Computed values

## NbNiAl2 (I-4m2)
MACE-MPA-0 (machine-learned potential) results
formation energy: -0.3 eV per atom

## rock-salt PbSe, (001) face, 15.3 Å slab
SCAN results
electron affinity: 3.7 eV
experiment: PbSe (Fm-3m): electron affinity = 4.2 eV

## WMoSi4 (P21/m), (010) surface, 4.5 Å film
DFT (PBEsol) results
vacuum work function: 4.5 eV

## Cu2ZnPbS4 (I-4), V_Cu (q = 0) (site 1 of 2), calculated in a cell of 32 atoms
TPSS results
mean density of states in a window of roughly ±0.4 eV centred on EF: 0.315 states/eV per atom

## ordered W0.75Mo0.25O3 (P4mm), V_W (q = 0) (site 3 of 3), calculated in a cell of 32 atoms
PW91 results
remark: doubtful: the moment doesn't fit the electron count, so bands are partly filled on this k-mesh
total magnetization of the cell: 5.793 μB
largest local spin magnetic moment μ_spin: 1.503 μB

## MnP (Pnma), V_Mn (q = 0), calculated in a cell of 32 atoms
DFT (PBEsol) results
mean density of states in a window of roughly ±0.4 eV centred on EF: 0.728 states/eV per atom
electron spin polarization in an energy window around EF: -12.79 %
total magnetization of the cell: 16.03 μB
largest local spin magnetic moment μ_spin: 1.364 μB

## Pt3NiGeSi3 (Pm), Si_Ge (q = 0), calculated in a cell of 32 atoms
vdW-DF-cx results
mean density of states in a window of roughly ±0.4 eV centred on EF: 0.294 states/eV per atom

## GeCu2O4 (Fddd), Sb substituting for Ge, 1 in 4
PET-OMat-S (machine-learned potential) results
ΔE_sub: 1.2 eV

## Zr3CN2 (P-3m1)
DFT (PBEsol) results
C33: 448.3 GPa
C44: 197.3 GPa

## ordered ZnS0.2Te0.8 (R3m), Sb_Zn (site 2 of 5), 1/20 substitution
BLYP+D3 results
remark: doubtful: it includes the strain energy of another functional's geometry
ΔE_sub: 1.9 eV

## LiMg6MnO8 (P4/mmm), H_O (next to 6 Mg), 1/16 substitution
DFT (PBE) results
remark: doubtful: it includes the strain energy of another functional's geometry
ΔE_sub: 5.1 eV

## ordered Sn0.5Ge0.5 (F-43m), V_Ge (q = 0), calculated in a cell of 32 atoms
DFT (PBE) results
mean density of states in a window of roughly ±0.4 eV centred on EF: 0.271 states/eV per atom

## Ta2WMo3C3N3 (P31m)
r²SCAN+rVV10 results
mean density of states in a window of roughly ±0.4 eV centred on EF: 0.239 states/eV per atom

## BaFe2PbO6 (P4/mmm), F_O (6-fold site), 16.7% F substitution
PBE+U results
mean density of states in a window of roughly ±0.4 eV centred on EF: 0.167 states/eV per atom
electron spin polarization in an energy window around EF: 68.06 %
total magnetization of the cell: 9.012 μB
largest local spin magnetic moment μ_spin: 4.010 μB

## Ba2SrTi3O9 (Pmm2), V_Ba (q = 0), calculated in a cell of 30 atoms
DFT (PBE) results
average outward displacement of the defect's nearest neighbors: 0.032 Å
maximum host-atom displacement: 0.125 Å

## ordered Bi2Te1.5S1.5, atomically thin sheet
PBE0@PBE results
ionization potential: 6.2 eV